* monoclinic HfO2 (space group P21/c), interstitial H next to interstitial H, net spin 1 μB at charge -1 and 0 μB at charge -2, in a metastable form at charge -1: HISS + one-dimensional multiphonon theory with HSE06 coupling (remark: one charge is never the lowest (negative U); it has rearranged away from the named sites; the pair isn't bound at some charges; the host also self-traps holes; from an extrapolated curve; other routes probably dominate; depends on where the coupling is taken; such values missed their lab check badly, and real capture can be far faster) direct MPE hole capture cross section at 300 K (initial charge -2) 1.5e-18 cm²
* β-Si3N4, oxygen substitutional on nitrogen, nitrogen site having 3 silicon neighbours, mean distance 1.73 Å, excess of spin-up over spin-down worth 0 μB at charge +1 and 1 μB at charge 0: HISS + one-dimensional multiphonon theory with HSE06 coupling (remark: one charge is never the lowest (negative U); one vibration describes it poorly; from an extrapolated curve; other routes probably dominate; such values missed their lab check badly, and real capture can be far faster) direct MPE electron capture cross section at 300 K (initial charge +1) 4.5e-18 cm²